| compound | case | functional | remark | stiffness tensor element c$_{44}$ [GPa] | stiffness tensor element c$_{55}$ [GPa] | stiffness tensor element c$_{66}$ [GPa] |
|---|---|---|---|---|---|---|
| polar o-Hf$_{0.5}$Zr$_{0.5}$O$_{2}$ with 6.25% of the cations replaced by Gd and 1.56% of the O sites left vacant as compensation | (111) film, +2% biaxial strain, Hf$_{15}$Zr$_{15}$Gd$_{2}$O$_{63}$ SQS cell, single domain, axis 1 = long axis, axis 3 ∥ P (fluorite reference) | r2SCAN+rVV10 | not checked against measurements | 79 | 60 | 98 |
| polar orthorhombic (Pca21) ZrO2 with Fe on 6.25% of the cation sites and compensating vacancies on 1.56% of the O sites | stress-free, one quasi-random Zr30Fe2O63 cell, single domain, axis 1 the long one and 3 along the polarization as counted from fluorite | DFT-PBEsol | not checked against measurements | 70 | 68 | 103 |
| lanthanum- and scandium-doped Pca2_1 Hf$_{0.5}$Zr$_{0.5}$O$_{2}$ with the two dopants on 3.12% and 3.12% of the cation sites respectively and 1.56% of the O sites vacant for charge compensation | zero stress, single Hf$_{15}$Zr$_{15}$LaScO$_{63}$ SQS, single domain, axis 1 ∥ long axis, axis 3 ∥ P (fluorite reference) | DFT-HSE06 | not checked against measurements | 89 | 79 | 114 |
| polar orthorhombic (Pca21) HfO2 with B on 12.5% of the cation sites and compensating vacancies on 3.12% of the O sites | stress-free, one quasi-random Hf28B4O62 cell, single domain, axis 1 the long one and 3 along the polarization as counted from fluorite | DFT (LDA) | not checked against measurements | 68 | 70 | 76 |
| polar o-Hf$_{0.5}$Zr$_{0.5}$O$_{2}$ with 6.25% of the cations replaced by Eu and 1.56% of the O sites left vacant as compensation | zero stress, single Hf$_{15}$Zr$_{15}$Eu$_{2}$O$_{63}$ SQS, single domain, axis 1 ∥ long axis, axis 3 ∥ P (fluorite reference) | DFT (LDA) | not checked against measurements | 85 | 84 | 120 |
| polar o-HfO$_{2}$ with 6.25% of the cations replaced by Si | (111) film, 0% biaxial strain, Hf$_{30}$Si$_{2}$O$_{64}$ SQS cell, single domain, axis 1 = long axis, axis 3 ∥ P (fluorite reference) | DFT-r2SCAN | not checked against measurements | 88 | 34 | 100 |
| yttrium- and titanium-doped Pca2_1 ZrO$_{2}$ with the two dopants on 12.5% and 6.25% of the cation sites respectively and 3.12% of the O sites vacant for charge compensation | zero stress, single Zr$_{26}$Y$_{4}$Ti$_{2}$O$_{62}$ SQS, single domain, axis 1 ∥ long axis, axis 3 ∥ P (fluorite reference) | DFT-r2SCAN | not checked against measurements; the polar phase is strongly distorted | 69 | 60 | 80 |
| polar o-ZrO$_{2}$ with 12.5% of the cations replaced by Ga and 3.12% of the O sites left vacant as compensation | (111) film, +2% biaxial strain, Zr$_{28}$Ga$_{4}$O$_{62}$ SQS cell, single domain, axis 1 = long axis, axis 3 ∥ P (fluorite reference) | DFT-r2SCAN | not checked against measurements; the polar phase is strongly distorted | 58 | 30 | 49 |
| polar o-ZrO$_{2}$ with 6.25% of the cations replaced by Nd and 1.56% of the O sites left vacant as compensation | (111) film, 0% biaxial strain, Zr$_{30}$Nd$_{2}$O$_{63}$ SQS cell, single domain, axis 1 = long axis, axis 3 ∥ P (fluorite reference) | r2SCAN+rVV10 | not checked against measurements | 81 | 76 | 108 |
| La- and Nb-codoped o-ZrO$_{2}$ (Pca2₁), La at 6.25% and Nb at 6.25% of the cation sublattice | (001) film, +2% biaxial strain, Zr$_{28}$La$_{2}$Nb$_{2}$O$_{64}$ SQS cell, single domain, axis 1 = long axis, axis 3 ∥ P (fluorite reference) | DFT-PBEsol | not checked against measurements | 70 | 51 | 82 |
| polar orthorhombic (Pca21) ZrO2 with Y on 3.12% of the cation sites and Nb on 3.12% of the cation sites | stress-free, one quasi-random Zr30YNbO64 cell, single domain, axis 1 the long one and 3 along the polarization as counted from fluorite | DFT-HSE06 | not checked against measurements | 88 | 80 | 119 |
| polar o-ZrO$_{2}$ with 6.25% of the cations replaced by Ge | (111) film, -2% biaxial strain, Zr$_{30}$Ge$_{2}$O$_{64}$ SQS cell, single domain, axis 1 = long axis, axis 3 ∥ P (fluorite reference) | r2SCAN+rVV10 | not checked against measurements | 79 | 58 | 106 |